First-principles data

amorphous In-Ga-Zn oxide (In:Ga:Zn = 2:3:1), O atom (bonded to 3 In and 1 Zn; to 3 In without the defect; 3.51 Å from the defect) at an O vacancy holding one H (charge +1; as H on metal; the missing O was bonded to 2 In and 2 Ga; nearest metals In at 2.1 Å, Ga at 2.2 Å, Ga at 2.4 Å, In at 2.5 Å and Zn at 2.9 Å) by LAK on r²SCAN geometries (remark: such values missed their lab check; a learned potential made the glass) => electric quadrupole coupling constant C_Q of the O-17 nucleus 4.49 MHz
amorphous In-Ga-Zn oxide (In:Ga:Zn = 1:2:1), O atom (bonded to 1 In and 2 Ga at 1.83 to 2.14 Å) (the lower in coupling of 2 such), defect-free, quenched sample 6 by r²SCAN with semicore states (remark: such values missed their lab check; a learned potential made the glass; the sign means little, as η is near 1) => electric quadrupole coupling constant C_Q of the O-17 nucleus -4.67 MHz
amorphous Ga-Zn oxide (Ga:Zn = 5:1), O atom (bonded to 3 Ga at 1.87 to 1.98 Å), defect-free, quenched sample 6 by r²SCAN with semicore states (remark: such values missed their lab check; a learned potential made the glass) => electric quadrupole coupling constant C_Q of the O-17 nucleus 4.40 MHz
amorphous gallium-zinc oxide (2:1 Ga:Zn), O atom (of a hydroxyl; neighbours Ga at 1.84 Å (which has 4 O), Zn at 1.89 Å (4 O); H at 0.987 Å; 0.99 Å from the defect) at interstitial H (charge +1; as a hydroxyl; nearest metals Zn at 2.4 Å, Ga at 2.5 Å, Ga at 2.8 Å, Ga at 2.8 Å and Ga at 2.9 Å) by HSE06 on r²SCAN geometries (remark: such values missed their lab check; a learned potential made the glass; includes a lasting rearrangement of the glass) => electric quadrupole coupling constant C_Q of the O-17 nucleus 6.82 MHz, η (EFG) 0.72
amorphous In-Zn oxide (In:Zn = 2:1), O atom (bonded to 3 In and 1 Zn; 3.12 Å from the defect) at an O vacancy holding one H (charge +1; as H on metal; the missing O was bonded to 3 In and 1 Zn; nearest metals In at 2.1 Å, In at 2.2 Å, In at 2.5 Å, Zn at 2.7 Å and In at 3.6 Å) by HSE06 on r²SCAN geometries (remark: such values missed their lab check; a learned potential made the glass; includes a lasting rearrangement of the glass) => electric quadrupole coupling constant C_Q of the O-17 nucleus -1.46 MHz
amorphous indium gallium zinc oxide with an atomic ratio of In:Ga:Zn = 2:1:1, O atom (bonded to 1 In, 1 Ga and 2 Zn; 2.85 Å from the defect) at an O vacancy with one H 2.6 Å away (charge -1; as H on metal; the missing O was bonded to 2 In and 2 Zn; the metals nearest to the vacant site are Zn at 1.6 Å, In at 1.9 Å, In at 2.1 Å, Zn at 2.5 Å and Zn at 3.5 Å) by LAK on r²SCAN geometries (remark: such values missed their lab check; a learned potential made the glass; metals trap two of the electrons, and in HSE06 such forms are almost never as stable as charge +1) => electric quadrupole coupling constant C_Q of the O-17 nucleus 2.77 MHz
amorphous indium gallium zinc oxide with an atomic ratio of In:Ga:Zn = 3:2:1, O atom (bonded to 2 In and 1 Ga; 2.77 Å from the defect) (the higher in coupling of 2 such) at an O vacancy (charge +2; the missing O was bonded to 2 In and 1 Ga; nearest metals Ga at 2.1 Å, In at 2.4 Å, In at 2.4 Å, In at 3.5 Å and Ga at 3.7 Å) by LAK on r²SCAN geometries (remark: such values missed their lab check; a learned potential made the glass) => electric quadrupole coupling constant C_Q of the O-17 nucleus 4.82 MHz
amorphous In-Ga oxide (In:Ga = 1:1), O atom (bonded to 4 In; to 3 In without the defect; 3.91 Å from the defect) at an O vacancy (charge +2; the missing O was bonded to 4 In; nearest metals In at 2.1 Å, In at 2.2 Å, In at 2.2 Å, In at 2.2 Å and Ga at 3.4 Å) by LAK on r²SCAN geometries (remark: such values missed their lab check; a learned potential made the glass) => electric quadrupole coupling constant C_Q of the O-17 nucleus 2.17 MHz